Simulation summary

At the DFT (r2SCAN) level, SrAg8In3 (space group R3m, #160) shows an absorption cross section per unit volume of a small sphere in water from 400 to 700 nm of 19 μm²/μm³ and an absorption cross section per unit volume of a small sphere in water from 700 to 1350 nm of 3.4 μm²/μm³.
According to DFT (r2SCAN), PdCuAu5 (space group Cmmm, #65) has an absorption cross section per unit volume of a small sphere in water from 400 to 700 nm of 25 μm²/μm³ and an absorption cross section per unit volume of a small sphere in water from 700 to 1350 nm of 4.9 μm²/μm³.
According to DFT (r2SCAN), Pd8Au (space group I4/mmm, #139) has an absorption cross section per unit volume of a small sphere in water from 400 to 700 nm of 16 μm²/μm³ and an absorption cross section per unit volume of a small sphere in water from 700 to 1350 nm of 3.2 μm²/μm³.
At the DFT (r2SCAN) level, ScPd8Sb2 (space group Immm, #71) shows an absorption cross section per unit volume of a small sphere in water from 400 to 700 nm of 16 μm²/μm³ and an absorption cross section per unit volume of a small sphere in water from 700 to 1350 nm of 5.0 μm²/μm³.
At the DFT (r2SCAN) level, BaCaSn4 (space group F-43m) shows an absorption cross section per unit volume of a small sphere in water from 400 to 700 nm of 21 μm²/μm³ and an absorption cross section per unit volume of a small sphere in water from 700 to 1350 nm of 2.3 μm²/μm³.
According to DFT (r2SCAN), Hf2AuGa3 (space group Cm) has an absorption cross section per unit volume of a small sphere in water from 400 to 700 nm of 12 μm²/μm³ and an absorption cross section per unit volume of a small sphere in water from 700 to 1350 nm of 5.5 μm²/μm³.
At the DFT (r2SCAN) level, Hg (space group Im-3m, #229) shows an absorption cross section per unit volume of a small sphere in water from 400 to 700 nm of 8.9 μm²/μm³ and an absorption cross section per unit volume of a small sphere in water from 700 to 1350 nm of 6.6 μm²/μm³.
At the DFT (r2SCAN) level, Pd4InBi (space group C2/m, #12) shows an absorption cross section per unit volume of a small sphere in water from 400 to 700 nm of 23 μm²/μm³ and an absorption cross section per unit volume of a small sphere in water from 700 to 1350 nm of 4.4 μm²/μm³.